Calculated properties

## Ti6CuGa2 (space group P-62m), neutral Ga vacancy, 27-atom cell, from the pure elements
r2SCAN meta-GGA results
E_f: 3.12 eV

## NbWSi₂C₄ (space group P3m1, #156), neutral Si vacancy defect (VSi) (site 1 of 2), 32 atoms per supercell, pure elements as reference
SevenNet-0 (machine-learned potential) results
E_f: 7.45 eV

## HfTiC2 (space group P4/nmm), neutral C interstitial, 32-atom cell, from the pure elements
PET-MAD-S 1.6 (machine-learned potential) results
E_f: 2.45 eV

## wolframite-type MnWO₄, neutral O vacancy defect (VO) (next to 1 Mn and 2 W), 24 atoms per supercell, pure elements as reference
r2SCAN meta-GGA results
E_f: 5.41 eV

## InAl₅Sb₆ (space group P3m1, #156), neutral Sb vacancy defect (VSb) (site 4 of 6), 48 atoms per supercell, pure elements as reference
r²SCAN+rVV10 results
E_f: 3.74 eV

## ordered In₀.₅Ga₀.₅Se₀.₇₅Te₀.₂₅ (space group Cm, #8), neutral Te on the Se site (TeSe) (site 2 of 3), 48 atoms per supercell, pure elements as reference
rev-vdW-DF2 results
remark: doubtful: it includes the strain energy of another functional's geometry
E_f: 0.62 eV

## ScPdZn4 (space group F-43m), neutral H interstitial, 24-atom cell, from the pure elements
HSE06 hybrid DFT results
remark: doubtful: it includes the strain energy of another functional's geometry
E_f: 0.74 eV

## ordered Ta₀.₅Nb₀.₅W₂Mo (space group P4̄m2, #115), neutral Ta vacancy defect (VTa), 32 atoms per supercell, pure elements as reference
DFT (PBEsol) results
E_f: 4.58 eV

## YTl₂GaI₆ (space group R3, #146), neutral interstitial H atom (Hᵢ), 30 atoms per supercell, pure elements as reference
SevenNet-l3i5 (machine-learned potential) results
E_f: 0.79 eV

## Y2ZrInO (space group P4/mmm), neutral Zr vacancy, 30-atom cell, from the pure elements
OFR2 results
remark: doubtful: it includes the strain energy of another functional's geometry
E_f: 0.45 eV

## Zr₃Nb₅C₄N₄ (space group P1, #1), neutral N vacancy defect (VN) (site 1 of 4), 32 atoms per supercell, pure elements as reference
PET-OMAD-S (machine-learned potential) results
E_f: 2.73 eV

## LaY₂AlC (space group P4/mmm, #123), neutral C vacancy defect (VC), 40 atoms per supercell, pure elements as reference
PET-OMat-S (machine-learned potential) results
E_f: 0.93 eV